DFT results

short-circuited TiN(111)/wz-Al0.67Sc0.33N(0001)/TiN(111) heterostructure with each electrode terminated by its Ti plane, 8 cation planes thick, ordered alloy with zigzag chains of the rarer cation, rock-salt TiN strained to fit the film, abrupt single-domain model, with Nb in place of the metal of the electrode's first plane at its top interface, polarized toward the top interface by RPBE on r2SCAN+rVV10 geometries (remark: not checked against measurements; the electrode is strained by up to 5.6%) → out-of-plane E-field in the film (negative if depolarizing) 5.2 MV/cm
ferroelectric Pca2_1 Hf0.5Zr0.5O2(001) film sandwiched between Mo(110) electrodes under short-circuit conditions, 8 cation planes thick, ordered alloy, bcc Mo strained to fit the film, abrupt single-domain model, polarization counted from cubic fluorite, with Ta in place of all the outermost cations and 1/2 O added for each outermost cation at its top interface, polarized away from the top interface by LDA on r2SCAN+rVV10 geometries (remark: not checked against measurements) → out-of-plane E-field in the film (negative if depolarizing) -3.5 MV/cm